Simulation summary

* Ru-for-W substitution at the CSL interface of tetragonal WSi2(110) and TiN(111) (Ti-terminated), most energetically favourable site, 1 impurity atom per 0.71 nm², cell matching 4:9, misorientation 0.2°, strain on TiN 1.2%/0.4%: r2SCAN (remark: an idealized interface, with no sites tried inside the TiN) d_min(Ru-Si) at the Ru solute 2.39 Å, d_min(Ru-Ti) at the Ru solute 2.61 Å, d_min(Ru-W) at the Ru solute 3.03 Å, Bader partial charge of the Ru impurity atom -1.11 e, magnetic moment of the Ru solute (Hirshfeld) 0.00 Bohr magnetons, Voronoi volume of the Ru solute 13.3 Å^3